Al$_3$Rh$_5$ (Cmmm), -1% (010) biaxial strain
functional: r²SCAN+SOC
electronic density of states near the Fermi level (within about 0.2 eV): 0.537 states/eV per atom

RhIrSi$_2$ (P2$_1$/m)
functional: PBEsol
remark: doubtful: the average over energy may be far from the value at the Fermi level itself, and can even change the other way
electronic density of states near the Fermi level (within about 0.2 eV): 0.335 states/eV per atom

Cr$_6$O (P$\bar{3}$1m)
functional: r2SCAN
electronic density of states near the Fermi level (within about 0.2 eV): 0.962 states/eV per atom

Al$_3$Ni$_4$W (I4/mmm), +1% strain applied along the [001] axis
functional: r²SCAN+rVV10
electronic density of states near the Fermi level (within about 0.2 eV): 0.517 states/eV per atom
strain energy per atom: 0.545 meV atom⁻¹
stress along the uniaxial loading direction (positive for tension): 1.376 GPa

InAg$_3$AuNi (P$\bar{6}$m2), lattice parameters set to NiAuCu$_3$In values
functional: LDA
electronic density of states near the Fermi level (within about 0.2 eV): 0.331 states/eV per atom

Ru$_8$W (I4/mmm)
functional: r2SCAN
electronic density of states near the Fermi level (within about 0.2 eV): 1.042 states/eV per atom

TaSe2 (R-3m), +1.6% biaxial strain in the (0001) plane, other dimensions held
functional: r²SCAN+rVV10
electronic density of states near the Fermi level (within about 0.2 eV): 0.586 states/eV per atom
mean magnitude of the group velocity on the Fermi surface: 4.690 10⁵ m/s

PtLi7 (Fm-3m), +1% biaxial strain in the (001) plane
functional: MS-B86bl
remark: doubtful: the k-mesh, or the interpolation on it, may be too coarse
electronic density of states near the Fermi level (within about 0.2 eV): 0.349 states/eV per atom

PdNiV$_6$ (Pm$\bar{3}$)
functional: SCAN
electronic density of states near the Fermi level (within about 0.2 eV): 1.395 states/eV per atom

Sn$_3$Ga$_2$Cd$_2$ (P$\bar{1}$)
functional: HSE06
electronic density of states near the Fermi level (within about 0.2 eV): 0.420 states/eV per atom

Sn2Si5C (P3m1)
functional: v2-sregTM
electronic density of states near the Fermi level (within about 0.2 eV): 0.255 states/eV per atom

Ir$_4$FeLa$_2$Si$_3$ (P$\bar{4}$m2)
functional: PBEsol
remark: not the ground state
electronic density of states near the Fermi level (within about 0.2 eV): 0.538 states/eV per atom
spin polarisation of the electronic states near the Fermi level: -4.10 %
Voigt–Reuss–Hill shear modulus: 71.57 GPa
Young's modulus E in the Hill approximation: 189.3 GPa
elastic tensor component C$_{11}$: 267.1 GPa
elastic tensor component C$_{12}$: 133.9 GPa

Ta$_5$Ti$_2$ (I4/mmm)
functional: SG4
electronic density of states near the Fermi level (within about 0.2 eV): 1.645 states/eV per atom

MnB$_4$ (manganese tetraboride) (Immm), +2.4% (100) biaxial strain
functional: r2SCAN
electronic density of states near the Fermi level (within about 0.2 eV): 0.104 states/eV per atom
spin polarisation of the electronic states near the Fermi level: -16.14 %
maximum spin magnetic moment on a single atom: 0.739 μ_B
strain energy per atom: 19.52 meV atom⁻¹
average in-plane normal stress (+ tensile, − compressive): 17.39 GPa

RhRuHf$_4$ (P4/mmm)
functional: HSE06
electronic density of states near the Fermi level (within about 0.2 eV): 0.487 states/eV per atom

D022 vanadium trialuminide, +2% (110) biaxial strain
functional: HSEsol
electronic density of states near the Fermi level (within about 0.2 eV): 0.125 states/eV per atom

AlGaNi$_2$CoFeHf$_2$ (Pmm2), lattice parameters set to Ti$_2$FeCoNi$_2$GaAl values
functional: PBEsol
electronic density of states near the Fermi level (within about 0.2 eV): 0.691 states/eV per atom
spin polarisation of the electronic states near the Fermi level: 0.75 %
maximum spin magnetic moment on a single atom: 0.114 μ_B

Hf6PtAl2 (P-62m), -0.8% uniaxial strain along [1-100]
functional: PBEsol
electronic density of states near the Fermi level (within about 0.2 eV): 0.868 states/eV per atom
strain energy per atom: 0.651 meV atom⁻¹
stress along the uniaxial loading direction (positive for tension): -1.319 GPa

AuFe$_4$Hf$_5$ (P4/mmm)
functional: PBEsol
electronic density of states near the Fermi level (within about 0.2 eV): 0.550 states/eV per atom

Au$_5$Ca (P6/mmm)
functional: PBEsol
remark: doubtful
electronic density of states near the Fermi level (within about 0.2 eV): 0.336 states/eV per atom

SnIn$_4$C$_2$Se (P$\bar{6}$m2)
functional: PBEsol
electronic density of states near the Fermi level (within about 0.2 eV): 0.260 states/eV per atom

MoPtGa (Cmmm), +2% uniaxial strain along [100]
functional: HISS+SOC
electronic density of states near the Fermi level (within about 0.2 eV): 0.435 states/eV per atom

In7Bi2 (P-31m)
functional: PBEsol
remark: doubtful
electronic density of states near the Fermi level (within about 0.2 eV): 0.475 states/eV per atom

InCr$_2$NbB$_4$ (Pmmm), lattice parameters set to VCr$_2$InB$_4$ values
functional: N12
electronic density of states near the Fermi level (within about 0.2 eV): 0.493 states/eV per atom